orthorhombic YRuIn2 [Cmcm]
functional: r2SCAN
reflectance dip wavelength: 740 nm
reflectivity at the dip: 48 %

cubic ScCo4Ru [F-43m]
functional: r2SCAN
reflectance dip wavelength: 480 nm
reflectivity at the dip: 55 %

orthorhombic La3Ga3Si2 [Cmcm]
functional: r2SCAN
reflectance dip wavelength: 530 nm
reflectivity at the dip: 44 %

tetragonal LaNi2Cu2 [I4/mmm]
functional: r2SCAN
reflectance dip wavelength: 530 nm
reflectivity at the dip: 55 %

Ti3Rh4Cu [P4/mmm]
functional: r2SCAN
reflectance dip wavelength: 570 nm
reflectivity at the dip: 51 %

Sc2Rh [I4/mcm]
functional: r2SCAN
reflectance dip wavelength: 430 nm
reflectivity at the dip: 39 %

Ca3Ni2Al7 [R-3m]
functional: r2SCAN
reflectance dip wavelength: 520 nm
reflectivity at the dip: 50 %

orthorhombic Hf2TiRh5 [Pbam]
functional: r2SCAN
reflectance dip wavelength: 420 nm
reflectivity at the dip: 48 %

hexagonal Hf4C2AsP [P-6m2]
functional: r2SCAN
reflectance dip wavelength: 480 nm
reflectivity at the dip: 38 %

La2NiBi4 [P-4m2]
functional: r2SCAN+rVV10
reflectance dip wavelength: 520 nm
reflectivity at the dip: 38 %

tetragonal KBaAg2Te4 [I4mm]
functional: r2SCAN+rVV10
reflectance dip wavelength: 550 nm
reflectivity at the dip: 13 %

tetragonal In4Sn4Bi [I4/mmm]
functional: r2SCAN
reflectance dip wavelength: 740 nm
reflectivity at the dip: 83 %